DFT results

With rev-vdW-DF2, we obtain for breakdown of CH<sub>3</sub>C(O)CCHC(CCH)CH(C)CH<sub>2</sub> already adsorbed on ruthenium (10-15) into CH<sub>2</sub>CH(C)C(CCH)CHC* and CH<sub>3</sub>CO* a C-C distance in the transition state (breaking bond) of 1.86 Å, a magnitude of the transition state's imaginary frequency (rigid slab) of 373 cm-1, a net Bader charge on the adsorbate in the transition state of -1.99 e and a zero-point correction to the forward barrier of -0.05 eV.